Calculated properties

When A15 AuTa3 (Pm-3n, #223) is calculated with DFT (r2SCAN), the Poisson's ratio ν_H in the Hill approximation is 0.337, the speed of sound (longitudinal, polycrystalline) is 4.312 km/s, the S-wave velocity of the polycrystalline material is 2.139 km/s and the Debye temperature (elastic) is 274.2 K. We ran hybrid DFT (HSE06) on ZnIr2V (P4/mmm, #123) and found that its average volume per atom is 13.7 A^3/atom. We ran DFT (PBEsol) on CuPd3 (P6_3/mmc, #194) and found that its elastic constant C33 is 301.5 GPa, its elastic constant C44 is 36.67 GPa, its Poisson's ratio ν_H in the Hill approximation is 0.378, its speed of sound (longitudinal, polycrystalline) is 4.793 km/s, its S-wave velocity of the polycrystalline material is 2.126 km/s and its Debye temperature (elastic) is 297.5 K. We ran PET-OMAD-S (machine-learned potential) on GeNb3C3Sn (R3m) and found that its average volume per atom is 16.1 A^3/atom. We ran rVV10 on V2TiZrS8 (C2/m, #12) and found that its magnetic moment per atom is 0.17 μB per atom. We ran vdW-DF2 on Li2O (Pnma) (+2.4% biaxial strain in the (001) plane, other dimensions held) and found that its energy relative to the unstrained structure is 4.981 meV atom⁻¹ and its mean in-plane stress σ_∥ (positive = tensile) is 3.847 GPa. When CuSr2S3 (Immm, #71) is calculated with PBEsol+DMFT, the calculated band-gap energy is 0.00 eV. We ran r²SCAN+SOC on Al3GaC2O2 (Fmm2) (-0.8% uniaxial strain along [010]) and found that its energy relative to the unstrained structure is 0.544 meV atom⁻¹ and its uniaxial stress (+ tensile, − compressive) is -1.916 GPa. We ran optB86b-vdW on GaIn4N3As2 (R3m, #160) (remark: doubtful: it includes the strain energy of another functional's geometry) and found that its ΔE_f is 0.14 eV per atom. We ran DFT (r2SCAN) on AlGa2ScN4 (Cmmm, #65) ((010)-plane biaxial strain: +1%) and found that its average volume per atom is 9.8 A^3/atom. When BaHfBi2O8 (C2/m) is calculated with DFT (r2SCAN), the average Bi-site bond length (4 nearest neighbors) is 2.047 angstrom. We ran hybrid DFT (HSE06) on Zr2Pt2GeSn (R3m, #160) and found that its calculated band-gap energy is 1.38 eV. We ran DFT (PBEsol) on ZnLaCaSbO6 (Cm, #8) and found that its softest optical mode frequency at q = 0 (negative if unstable) is 73.56 cm^-1, its average high-frequency dielectric constant is 4.689 and its direction-averaged n(0) is 2.165. When GaIn4P3Sb2 (R3m, #160) ((11-20)-plane biaxial strain: +0.8%) is calculated with DFT (PBEsol), the energy relative to the unstrained structure is 1.113 meV atom⁻¹ and the mean in-plane stress σ_∥ (positive = tensile) is 0.825 GPa. We ran r²SCAN+rVV10 on RbLi2InBr5Cl (P1) (at 2 GPa) and found that its average volume per atom is 28.0 A^3/atom. When InPd3 (Pm-3m, #221) ((111)-plane biaxial strain: -1.5%) is calculated with DFT-LDA, the average volume per atom is 14.9 A^3/atom. We ran optB88-vdW on PtSeSO8 (Cm, #8) and found that its electron effective mass m* is 2.07 m_0. When Al2CuAg (P6_3mc, #186) is calculated with HSE12s, the calculated band-gap energy is 0.00 eV. We ran hybrid DFT (HSE06) on SnZrCa2N4 (P2/m, #10) (P = 4 GPa) and found that its calculated band-gap energy is 2.19 eV. When CrV2Nb3 (Cmmm, #65) ((001)-plane biaxial strain: +3.6%) is calculated with DFT (PBEsol), the softest optical mode frequency at q = 0 (negative if unstable) is 120.2 cm^-1. When Rb2Cs2HFBr2 (P2/m, #10) is calculated with DFT (r2SCAN), the average volume per atom is 35.4 A^3/atom. When Cu4SnIn (F-43m, #216) is calculated with MACE-MPA-0 (machine-learned potential), the bulk modulus B_0 is 84 GPa. We ran DFT-LDA on GaAuZr (F-43m, #216) and found that its softest optical mode frequency at q = 0 (negative if unstable) is 174.1 cm^-1. We ran DFT (PBEsol) on CuSrSi (P4/nmm, #129) (at the lattice parameters of SrIrSi) and found that its phonon contribution to the basal-plane electrical resistivity at 300 K is 34.64 μΩ·cm, its phonon-induced electrical resistivity in the c direction at 300 K is 79.25 μΩ·cm, its λ_ep is 0.498 and its mean free path of electrons at 300 K is 4.844 nm.